DFT results

With HSE, we obtain for Li3GaN2 (space group Ia-3, no. 206) (ε_biax = -1% in the (110) plane) an electron effective mass of 0.36 electron masses.

Calculations on Ba2InGaO5 (space group Cm, no. 8) (ε_biax = +0.5% in the (001) plane) with DFT-LDA yield an electron effective mass of 0.31 electron masses.